Formula & Space group & Functional & Result \\
\hline
monoclinic TiPd$_3$Pt$_6$ & P2$_1$/m & DFT-r2SCAN & cell volume per atom 15.1 A^3/atom \\
tetragonal NbCu$_3$Zn$_2$ & P4/mmm & DFT-r2SCAN & shortest Cu–Zn distance 2.52 Å; shortest Nb–Cu distance 2.75 Å \\
orthorhombic VIr$_2$Zn$_2$ & Cmmm & DFT-r2SCAN & formation energy per atom -0.36 eV/atom \\
orthorhombic La$_2$Pt$_3$Au$_4$ & Fmmm & DFT-r2SCAN & lightness in the CIE L*a*b* color space 80; a* value 1; b* value 5; metric chroma C*$_{ab}$ 5 \\